Computed values

Crystal & Symmetry & Case & Functional & Remark & Result & expt. \\
\hline
YSF & P-3m1 & - & r2SCAN & - & energy of formation -3.3 eV/atom & - \\
La2MgNi2 & P4/mbm & (210) surface, no spin & r2SCAN & - & surface energy 1.0 J/m2 & - \\
Hf2GaSb3 & P-4m2, #115 & - & r2SCAN+rVV10 & - & density 10.03 g/cm³; energy above competing phases -34 meV/atom; cohesive energy 4.67 eV/atom; states at Fermi level 0.33 per eV per atom & - \\
CsCl-type thorium monotelluride & - & - & r2SCAN+rVV10 & - & energy of formation -1.3 eV/atom & - \\
In2O3: In2O3 with 3 O and 1 H added, in charge state −1, structure 56dfc8 & - & - & our DFT code (PBEsol) & - & energy from the start 0.07 eV & - \\
Sr2SnF6 & C2/m, #12 & - & r2SCAN+rVV10 & - & computed least direct gap 4.22 eV & - \\
grossular (Ca3Al2Si3O12) & - & gap: HSE06, wavelength: 589, thickness: 500 & an independent-particle absorption spectrum (r2SCAN+rVV10, shifted to HSE06's gap) & - & computed height of the onset of absorption above the band gap 0.53 eV; refractive index at 589 nm 1.72; birefringence at 589 nm 0.000 & refractive index = 1.735 (grossular garnet, natural mineral) \\
as-grown diamond (C) with 10^18.45 cm⁻³ Be doping (growth temperature 1700 °C) & - & - & VASP (PBEsol) & an upper limit & log10 of the compensating charge per cm³ 12 & - \\
GaAs, doped with 10^18.45 cm⁻³ Be, grown at 1000 °C with anion share 0.65 & - & - & VASP (PBEsol with hybrid band edges) & - & log10 of the holes per cm³ 18.45; log10 of the compensating charge per cm³ 16.35; supersaturation -1.05 eV & - \\
GaSb with 25% GaAs, doped with 10^19.35 cm⁻³ Zn, grown at 400 °C with anion share 0.5 and 10^−4 bar of hydrogen, annealed at 350 °C & - & - & our DFT code (r2SCAN) & - & log10 of the holes per cm³ 19.35; log10 of the solubility per cm³ 20.45; supersaturation -0.451 eV & - \\
TiN/HfO2 (1.8 nm)/SiO2 (0.7 nm) stack with 2 Sc in the cap plane, 3 vacancies in the oxygen plane and 4 vacancies in the contact plane & - & - & our DFT code (PBE) & - & threshold voltage 0.606 V; log10 of the gate leakage -5.65 A/cm²; effective work function 4.81 eV; work of separation 7.35 J/m² & - \\
NiPdO4 & P2/m, #10 & (0 0 1) facet, non-spin-polarized & r2SCAN+rVV10 & - & ionization energy 8.1 eV & - \\
chromium(III) oxide chloride & Pmmn, #59 & - & r2SCAN+rVV10 & the magnetic order is undecided & largest atomic moment 2.44 μB; magnetisation 0.74 T; lead of parallel spins over the best other order 0.1 meV per magnetic atom & - \\
phosphoryl nitride & P32, #145 & - & r2SCAN & - & shear modulus 81 GPa; Young's modulus 186 GPa & - \\
OV⁰ in 3C-SiC at (+1.5, −0.5, 0)% strain & - & - & VASP (PBE, k-mesh) & - & zero-phonon line 0.9716 eV; Huang-Rhys factor S 1.16; radiative lifetime 86.9 ns; Stark dipole along z -1.19 D & - \\
SiC (polytype 4H, dopant Ga, dopant concentration 10^18.5/cm³, growth temp. 1800 °C, anion share 1) & - & - & our DFT code (r2SCAN) & - & log10 of the holes per cm³ 17.65; acceptor level 0.183 eV; log10 of the compensating charge per cm³ 12.24 & - \\